DFT results

Compound	Symmetry	Method	Remark	Result	lab value
Bi<sub>2</sub>MgO<sub>4</sub>	P4<sub>2</sub>/mbc	r2SCAN+rVV10	-	formation energy -1.80 eV atom⁻¹	-
Cs2ZnO2	I4/mmm	r2SCAN	-	net magnetization 0.00 Bohr magnetons per atom	-
NiSbF5	C2/c	r2SCAN+U	-	V/N 14.3 Å³/atom	-
lanthanum copper oxytelluride	P2<sub>1</sub>/m	r2SCAN	-	formation energy -2.08 eV atom⁻¹	-
CaYSi<sub>2</sub>Te<sub>6</sub> (2-11) surface	P-1	r2SCAN+rVV10	-	workfunction 5.40 eV	-
selenium(IV) oxide	Pna2<sub>1</sub>	G₀W₀@r2SCAN (with r2SCAN's spin-orbit coupling added)	-	calculated E<sub>g</sub>^dir (G0W0+SOC) 4.96 eV; calculated difference between the direct and fundamental band gaps (G0W0+SOC) 0.05 eV	-
SrAl<sub>2</sub>ThO<sub>6</sub>	P4/mmm	r2SCAN	-	r2SCAN electronic dielectric constant 4.15	-
HfIn<sub>14</sub>Sb<sub>15</sub> (101) surface	I-4	PET-MAD, on structures that it relaxed and DFT didn't	on the second side of (101), C next to Hf, H to Sb	co-adsorption energy of neighbouring CH<sub>4</sub> fragments from a machine-learning interatomic potential at its own optimised geometries 0.93 eV	-
NdMo2Fe10	Immm	r2SCAN	4f moments left out	largest atom-resolved magnetic moment 2.96 Bohr magnetons; magnetisation μ<sub>0M</sub> 1.50 T; magnitude of the spin polarization at the Fermi level 28 %; magnetic energy difference ΔE = E<sub>other</sub> − E<sub>FM</sub> (lowest-energy other order) 110 meV per magnetic atom	NdMo2Fe10 (ThMn12 type, I4/mmm): saturation moment per atom 0.969 μB (293 K)
K<sub>2</sub>PdTe<sub>2</sub>	Immm	r2SCAN	-	r2SCAN electronic dielectric constant 7.03	-
perovskite-type YRh<sub>3</sub>B (100) surface	-	PBEsol	-	surface energy γ 2.33 J/m²	-
AuBe5-type UNi<sub>5</sub>	-	r2SCAN	-	bulk modulus B 190 GPa	-